PBEsol predicts that FeIr$_{2}$Ni$_{8}$ intermetallic in C2/m, no. 12 has a density of electronic states g(E) within roughly 0.4 eV on either side of the Fermi level of 1.365 states/eV per atom, a spin polarization near the Fermi level of -18.84 %, an isotropic shear modulus μ (Hill approximation) of 110.3 GPa, a modulus of elasticity (Hill average) of 287.4 GPa, a maximum site-projected spin moment of 2.886 μ_B and a Voigt-Reuss-Hill Poisson ratio ν$_{VRH}$ of 0.303.